With hybrid DFT (HSE06), we obtain for the (001) surface of CuIn2Sb2 (P21/c) (5.6 Å film) a work function of 4.0 eV.
With PBEsol+D3, we obtain for an ordered Cs0.75Na0.25Te(100) slab (Immm, No. 71) (8.6 Å thick) (remark: doubtful: it includes the strain energy of another functional's geometry) a surface energy γ of 0.3 J m⁻².
With DFT-PBEsol, we obtain for an IrRhPd(0001) slab (P-3m1, No. 164) (13.3 Å thick) a calculated Eg of 0.0 eV.
With hybrid DFT (HSE06), we obtain for neutral antisite Zn on the Sc sublattice (Zn_{Sc}) (next to 1 Ni, 6 Sc and 7 Zn) in Sc6NiZn5 (Cmmm, No. 65) (36 atoms per supercell) a density of electronic states g(E) within roughly 0.4 eV on either side of the Fermi level of 0.494 states/eV per atom.
Calculations on a Mg2Ag3In(11-20) slab (P-3m1, No. 164) (7.0 Å thick) with hybrid DFT (HSE06) yield a work function of 4.2 eV.
Calculations on a MgY3Ir3Zn2(010) slab (Amm2, No. 38) (6.1 Å thick) with HSE12s yield a density of electronic states g(E) within roughly 0.2 eV on either side of the Fermi level of 0.472 states/eV per atom.
With DD-PBE0, we obtain for Pt at the Si position (Pt_{Si}) (site 1 of 2) in SiO2 (P2_12_12_1, No. 19) (6.25% Pt-doped) a calculated energy of the lowest unoccupied state relative to the highest occupied state of 4.734 eV, a net magnetic moment of the simulation cell (spin only) of 2 μB and a maximum local spin moment of 0.930 μB.
With hybrid DFT (HSE06), we obtain for a ZnSeF(100) slab (C2, No. 5) (13.6 Å thick) an E_vac − E_CBM of 3.9 eV.
With HSE12s, we obtain for the (010) surface of MgHg2SSe2 (Cmc21) (7.3 Å film) a calculated Eg of 2.1 eV.
Calculations on a Mn2TiSe4(010) slab (Cm, No. 8) (8.7 Å thick) with DFT (r2SCAN) yield an average nearest-neighbor distance of 2.501 Å, a vertical distance between the film's topmost and bottommost nuclei of 8.759 Å and a minimum distance between any two atoms of 2.395 Å.
Calculations on K at the Ba position (K_{Ba}) in BaP3 (P2_1/c, No. 14) (1 out of 8) with PET-OMAD-S+D3(BJ) (machine-learned potential) yield an energy of substitution of 1.8 eV.
With r2SCAN+D3(BJ)-ATM, we obtain for a neutral N monovacancy (V_{N}) (site 3 of 4) in Sc6AlN7 (C2/m, No. 12) (42 atoms per supercell) a calculated widest DOS gap near the Fermi level EF of 0.768 eV and a calculated energy of the lowest unoccupied state relative to the highest occupied state of 0.000 eV.